Simulation summary

* bare, unpassivated (1̄11) surface of the monoclinic polymorph of HfO₂, F atom (in C4F5; bonded to C; F-C 1.38 Å; one of 2 alike) of reacted hexafluorobutadiene (split into C4F5 (on Hf and O) and F (on Hf)), coverage 0.76 × 10¹⁴ cm⁻²: r2SCAN ΔSCF on r2SCAN+rVV10 geometries (remark: not checked against measurements; other products may be lower) ΔBE F 1s vs. gaseous C₄F₆ reference (F bonded to C, r(F–C) 1.31 Å) -2.73 eV, initial-state part of the F 1s shift (relative to F bonded to C in gaseous C4F6, F-C 1.31 Å) -1.37 eV, final-state (screening) part of the F 1s shift (relative to F bonded to C in gaseous C4F6, F-C 1.31 Å) -1.36 eV